Crystal & Symmetry & System & Method & Remark & Result \\
\hline
Ti2Nb2Cu3 & P3m1 & - & DFT-HSE06 & - & density of states within about 0.2 eV of the Fermi energy 0.831 states/eV per atom \\
ScTi2Fe3 intermetallic & P4/mmm & - & PBEsol+SOC & - & density of states within about 0.2 eV of the Fermi energy 0.733 states/eV per atom \\
Ba2MgAgAl4 & C2/m & +1.6% uniaxial strain along [010], other dimensions held & TM & - & density of states within about 0.2 eV of the Fermi energy 0.701 states/eV per atom \\
WMn2Ge & P4/mmm & +2.25% biaxial strain in the (001) plane & r²SCAN-L & - & density of states within about 0.2 eV of the Fermi energy 0.421 states/eV per atom; average vF 3.376 10⁵ m/s; strain energy per atom 18.44 meV atom⁻¹; average of the two in-plane principal stresses (tension taken as positive) 9.458 GPa \\
CsKBi3 intermetallic & Fmmm & - & DFT-PBEsol & - & density of states within about 0.2 eV of the Fermi energy 0.305 states/eV per atom \\
Ce2Ir3PdSi4 (cerium iridium palladium silicide) & P-4m2 & - & DFT-HSE06 & - & density of states within about 0.2 eV of the Fermi energy 0.441 states/eV per atom; spin polarization near the Fermi level 0.46 %; maximum local spin moment 0.942 μ_B \\
AlB2-type HfB2 & P6/mmm & +3% uniaxial strain along [0001] & DFT (LDA) & - & density of states within about 0.2 eV of the Fermi energy 0.098 states/eV per atom; strain energy per atom 11.14 meV atom⁻¹; axial stress under uniaxial loading (tensile positive) 12.62 GPa \\
Au2AgCu2Zn2 intermetallic & C2/m & - & DFT-r2SCAN & - & density of states within about 0.2 eV of the Fermi energy 0.268 states/eV per atom \\
Ge2SiC & R-3m & at 1 GPa & rev-vdW-DF2 & - & density of states within about 0.2 eV of the Fermi energy 0.237 states/eV per atom \\
Gd4PtHg2Ga intermetallic & Pmmm & - & r²SCAN+SOC & - & density of states within about 0.2 eV of the Fermi energy 0.726 states/eV per atom; maximum local spin moment 6.873 μ_B; largest orbital moment magnitude on any atom 0.032 μ_B \\
MoCo3Si5 (molybdenum cobalt silicide) & P3m1 & on the lattice of MoPt3Si5 & DFT-PBEsol & doubtful: a control may not isolate what it is meant to, or may not be quite as described & density of states within about 0.2 eV of the Fermi energy 0.434 states/eV per atom; single-crystal elastic constant C11 137.3 GPa; single-crystal elastic constant C12 -5.82 GPa; single-crystal elastic constant C13 -112.8 GPa; single-crystal elastic constant C33 -275.7 GPa; single-crystal elastic constant C44 17.25 GPa \\
Mn2Fe3Co2Ni3 intermetallic & P4/mmm & - & N12 & - & density of states within about 0.2 eV of the Fermi energy 1.081 states/eV per atom; spin polarization near the Fermi level 7.81 %; maximum local spin moment 2.255 μ_B \\
La2Ir3AlSi4 (lanthanum iridium aluminum silicide) & P-4m2 & at 1.5 GPa & DFT-PBEsol & - & density of states within about 0.2 eV of the Fermi energy 0.647 states/eV per atom \\
Ta2Co intermetallic & I4/mcm & - & WC & doubtful: the average over energy may be far from the value at the Fermi level itself, and can even change the other way & density of states within about 0.2 eV of the Fermi energy 0.858 states/eV per atom \\
MgLuPd4In2 intermetallic & R-3m & +0.75% uniaxial strain along [0001] & DFT-r2SCAN & - & density of states within about 0.2 eV of the Fermi energy 0.354 states/eV per atom; strain energy per atom 0.476 meV atom⁻¹; axial stress under uniaxial loading (tensile positive) 1.114 GPa \\
ZnAl2C & R-3m & - & MS2 & - & density of states within about 0.2 eV of the Fermi energy 0.240 states/eV per atom; average vF 5.734 10⁵ m/s \\
ε-Fe & - & +1.2% shear strain between [11-20] and [1-100] & AM05 & - & density of states within about 0.2 eV of the Fermi energy 1.180 states/eV per atom; average vF 3.669 10⁵ m/s \\
GdZnSi (gadolinium zinc silicide) & P-6m2 & - & DFT-r2SCAN & - & density of states within about 0.2 eV of the Fermi energy 0.381 states/eV per atom; average vF 5.326 10⁵ m/s; spin polarization near the Fermi level -17.30 %; shear modulus (VRH average) 69.40 GPa; Young's modulus E in the Hill approximation 165.4 GPa; single-crystal elastic constant C11 209.5 GPa \\
HfZr3Mo2Ge4 & Amm2 & - & OFR2 & - & density of states within about 0.2 eV of the Fermi energy 0.322 states/eV per atom \\
MnRhCoGe (manganese rhodium cobalt germanide) & F-43m & - & r²SCAN-L & - & density of states within about 0.2 eV of the Fermi energy 0.272 states/eV per atom; average vF 6.217 10⁵ m/s; spin polarization near the Fermi level 86.81 %; maximum local spin moment 3.472 μ_B \\
SrLa2Cu3Ag3 & P-62m & -0.8% uniaxial strain along [11-20] & TASK & - & density of states within about 0.2 eV of the Fermi energy 0.567 states/eV per atom \\
CaO2 (calcium oxide) & Fm-3m & - & WC & doubtful: a missing or small moment may come from starting with too little spin, or none & density of states within about 0.2 eV of the Fermi energy 2.005 states/eV per atom; average vF 2.119 10⁵ m/s \\
La3RuGa & Fmmm & +3% shear strain between [001] and [100] & vdW-DF & - & density of states within about 0.2 eV of the Fermi energy 0.767 states/eV per atom \\
KPtH3 (potassium platinum hydride) & P63/mmc & - & MGGAC & doubtful & density of states within about 0.2 eV of the Fermi energy 0.085 states/eV per atom \\